First-principles data

Q: What does r2SCAN give for interstitial argon in C-type lanthanum sesquioxide?
A: The argon Bader net charge at a total defect charge of 0 is -0.04 e and the argon Bader net charge at a total defect charge of -1 is -0.05 e.